Calculations on $\mathrm{Cu_{Ga}}$ in zinc-blende gallium monophosphide (charge -1, spin 1/2, about C1 symmetry, nucleus: P with 1 Cu at 2.30 Å and 3 Ga at 2.34 to 2.36 Å, 2.3 Å from the atom with the most spin) with HSE06 (remark: the isotropic part lacks core polarization) yield a ³¹P Fermi contact hyperfine constant of 259 MHz and a ³¹P anisotropic hyperfine coupling constant b (A∥ = a + 2b) of 82.9 MHz.
Calculations on $\mathrm{In_{P}}$ in zinc-blende indium monophosphide (F$\bar{4}$3m, #216) (charge +2, spin 1, about C3v symmetry, nucleus: P with 4 In at 2.55 to 2.56 Å, 8.15 Å from the atom with the most spin, mean of 3 alike) with DD-PBE0 on HSE06 geometries (remark: the ground state is unsure; the isotropic part lacks core polarization) yield a ³¹P Fermi contact hyperfine constant of 7.06 MHz and a ³¹P anisotropic hyperfine coupling constant b (A∥ = a + 2b) of 2.26 MHz.
Calculations on a $\mathrm{P_{Si}}$-$\mathrm{Ti_{Si}}$ pair in β-trisilicon tetranitride (charge -2, spin 1/2, about C1 symmetry, nucleus: P with 3 N at 1.66 to 1.77 Å, part of the defect, 3.25 Å from the atom with the most spin) with DD-PBE0 on HSE06 geometries (remark: the isotropic part lacks core polarization) yield a ³¹P Fermi contact hyperfine constant of 42.5 MHz and a ³¹P anisotropic hyperfine coupling constant b (A∥ = a + 2b) of 6.18 MHz.